Computed values

According to r2SCAN meta-GGA, the F-for-O substitution in amorphous In-Ga oxide with 1 In to every 1 Ga (threefold O site in the pristine host, with Ga at 1.83 Å and In at 2.11 and 2.16 Å) (remark: a learned potential made the glass; not checked against measurements; one site in one model) has a Fermi level, counted upwards from the conduction band minimum, at which the ion takes two electrons and parts into a neutral O vacancy and a distant ion (charge +1) of 0.78 eV.